Simulation summary

Formula & Space group & Functional & Modulus of elasticity in shear [GPa] & Young's modulus of elasticity [GPa] \\
\hline
ZrW2O8 & P-31c & DFT-r2SCAN & 16 & 39 \\
orthorhombic LiNbSiO$_{5}$ & Pnma, no. 62 & DFT-r2SCAN & 62 & 157 \\
Cu3Ag3Sn2 & P-6m2 & DFT-r2SCAN & 33 & 90 \\
Cs3Al3OSe4S & P-1 & DFT-r2SCAN & 6 & 16 \\